First-principles data

Q: What does r²SCAN+D3(BJ) give for a sheet of 2H-SnS2 in P-3m1 (1 layer) (remark: doubtful: it includes the strain energy of another functional's geometry)?
A: The formation energy from the elements is -0.54 eV per atom.